At the DFT-r2SCAN level, ZrO (zirconium monoxide) (C2/m) shows a magnetic moment of 0.00 μB per atom.
At the r²SCAN+rVV10 level, a (100) slab of ThO(CO3) (thorium oxycarbonate) (Pmma) shows a surface energy of 0.60 J/m².
According to DFT-r2SCAN, a (001) slab of MoN (molybdenum mononitride) (Pnma) (slab: large) has an adsorption energy of CO by r2SCAN of -1.26 eV.
According to DFT-r2SCAN, Sm2DyAu3Sb4 (I-42d) has a volume of 24.7 Å³ per atom.